1. (La, Ta) co-doped rutile TiO$_2$ with 1 La and 1 Ta on Ti sites in 16 formula units, stress-free P1 phase, most stable arrangement tested, ideal rutile frame with a ≤ b, single-domain state at fixed strain and 0 K: LDA (remark: the same calculation in r2SCAN+rVV10 missed its lab check; the rutile cell is partly reconstructed; the rutile cell can't hold a distortion that may lower it; the cell is polar, so this may be a frozen ferroelectric's response; undoped rutile TiO2 comes out much too soft) average static dielectric constant 131, ε$_a$(0) 96.8, b-axis static dielectric constant 104, static k value in the c direction 191
2. monoclinic P21/c phase of HfO$_2$ with 3.12% of the O atoms removed for charge compensation and 6.25% of the cations replaced by Sr, layer by layer, in adjacent cation planes normal to the b axis of the ferroelectric phase, σ = 0, Hf$_{30}$Sr$_2$O$_{62}$ supercell: HSE06 average clamped static dielectric constant 16.7, ε$_{min}$^S (static, smallest principal value) 14.2, middle eigenvalue of the static dielectric tensor at fixed strain 17.2, largest principal static dielectric constant at fixed strain 18.7